* Cd3Be5Se4Te4 in R3m: PET-OMat-S (machine-learned potential) lowest ω_opt(Γ) (< 0 if imaginary) 21.01 cm-1
* GeSiO4 in P-421m, -1.6% biaxial strain in the (100) plane: PBEsol lowest ω_opt(Γ) (< 0 if imaginary) 185.1 cm-1, ε∞ (isotropic average) 3.831, long-wavelength index of refraction (isotropic average) 1.957
* RuRhNiCo in Cmm2: PET-OMat-S (machine-learned potential) lowest ω_opt(Γ) (< 0 if imaginary) -162.4 cm-1
* WTa2Mo2C5 in R3m: PET-OMAD-S (machine-learned potential) lowest ω_opt(Γ) (< 0 if imaginary) 40.29 cm-1
* NbNi2Rh3Al2 in P3m1: PET-OMat-S (machine-learned potential) lowest ω_opt(Γ) (< 0 if imaginary) 96.18 cm-1
* Sn4TeS7 in P3m1: r²SCAN+D3(BJ) lowest ω_opt(Γ) (< 0 if imaginary) 69.88 cm-1
* C14H14N4O6 in P-1, at 3 GPa: rVV10 lowest ω_opt(Γ) (< 0 if imaginary) 48.50 cm-1
* Ca4BiS2Cl in I4/mmm: PBEsol lowest ω_opt(Γ) (< 0 if imaginary) 62.31 cm-1